Computed values

zircon terbium orthovanadate
functional: DFT-PBE
heat of formation: -3.05 eV atom⁻¹

Ag2FeGeSe4 (space group Pc)
functional: DFT-r2SCAN
heat of formation: -0.28 eV atom⁻¹
experiment: Ag2FeGeSe4 (phase not stated): formation enthalpy -228.7 kJ/mol, or -0.2963 eV/atom (298 K, first of two phase regions, EMF of galvanic cells)

CsCa2Br5 (space group I4/mcm)
functional: DFT-r2SCAN
heat of formation: -2.23 eV atom⁻¹

CsNaMnF5 (space group Amm2)
functional: r2SCAN+U
heat of formation: -2.95 eV atom⁻¹

monoclinic FeClF (space group P21, no. 4)
functional: r2SCAN+U
heat of formation: -1.78 eV atom⁻¹

tetragonal CsIn4Br5 (space group I4/mmm, no. 139)
functional: HSEsol
heat of formation: -0.88 eV atom⁻¹

rhombohedral Ti4TaC2N3 (space group R-3m, no. 166)
functional: DFT-r2SCAN
heat of formation: -1.51 eV atom⁻¹

tetragonal LiAgSnTe2 (space group P4/nmm, no. 129)
functional: HSEsol
heat of formation: -0.49 eV atom⁻¹

KBa2CuO3 (space group P4/mmm)
functional: DFT-PBE
heat of formation: -1.86 eV atom⁻¹

hexagonal Cs2Nb3Re3Se6 (space group P-6, no. 174)
functional: r2SCAN+rVV10
heat of formation: -0.84 eV atom⁻¹

K4NaTlO4 (space group I222)
functional: DFT-r2SCAN
heat of formation: -1.26 eV atom⁻¹

cubic Ac2PdGe (space group Fm-3m, no. 225)
functional: DFT-r2SCAN
heat of formation: -0.73 eV atom⁻¹

hexagonal BaZn2 (space group P6/mmm, no. 191)
functional: DFT-r2SCAN
heat of formation: -0.20 eV atom⁻¹

orthorhombic Nd2GaGe2 (space group Cmcm, no. 63)
functional: DFT-r2SCAN
heat of formation: -0.86 eV atom⁻¹

LiLuPtGe (space group F-43m)
functional: DFT-PBE
heat of formation: -0.82 eV atom⁻¹

CaGaN (space group P4/nmm)
functional: DFT-r2SCAN
heat of formation: -0.86 eV atom⁻¹

CaPbFe2O5 (space group Amm2)
functional: DFT-r2SCAN
heat of formation: -1.90 eV atom⁻¹

rhombohedral Ge2As (space group R-3m, no. 166)
functional: rev-vdW-DF2
heat of formation: 0.01 eV atom⁻¹

TlLaO2 (space group P-3m1)
functional: r2SCAN+rVV10
heat of formation: -2.57 eV atom⁻¹

Chevrel-phase Mo3Se4, no spin
functional: DFT-r2SCAN
heat of formation: -0.60 eV atom⁻¹

orthorhombic FeAlTiO5 (space group Cmc21, no. 36)
functional: r2SCAN+U
heat of formation: -2.79 eV atom⁻¹

orthorhombic Cs2CaScI6 (space group Imm2, no. 44)
functional: r2SCAN+rVV10
heat of formation: -1.69 eV atom⁻¹

Li9MoTc7O32 (space group Amm2)
functional: DFT-r2SCAN
heat of formation: -1.85 eV atom⁻¹

trigonal LaSiI (space group P-3m1, no. 164)
functional: r2SCAN+rVV10
heat of formation: -1.28 eV atom⁻¹

tetragonal LiCo2Se2 (space group I4/mmm, no. 139)
functional: DFT-r2SCAN
heat of formation: -0.43 eV atom⁻¹

Rb2Ti(BO3)2 (space group R-3m), no spin
functional: r2SCAN+rVV10
heat of formation: -2.73 eV atom⁻¹

hexagonal Hf5Pt3C (space group P63/mcm, no. 193)
functional: DFT-r2SCAN
heat of formation: -1.03 eV atom⁻¹

monoclinic Hg11Br4Cl2 (space group C2/m, no. 12)
functional: r2SCAN+D3
heat of formation: -0.40 eV atom⁻¹

Ruddlesden-Popper Sr2MnO4
functional: r2SCAN+rVV10
heat of formation: -2.85 eV atom⁻¹

hexagonal LiMg2Rh (space group P63/mmc, no. 194)
functional: DFT-r2SCAN
heat of formation: -0.22 eV atom⁻¹

orthorhombic calcium metaborate (CaB2O4) (space group Aea2, no. 41)
functional: DFT-PBE
heat of formation: -2.70 eV atom⁻¹
experiment: CaB2O4 (Pbcn): formation enthalpy -2027.1 kJ/mol (298 K)

tetragonal La2PdPtBi2 (space group P-4m2, no. 115)
functional: DFT-HSE06
heat of formation: -1.23 eV atom⁻¹